## Ir2BaBAs (space group I4mm, tetragonal), +3.6% shear strain between [110] and [001]
sX-LDA results
density of states N(E) averaged over approximately E_F ± 0.2 eV: 0.252 states/eV per atom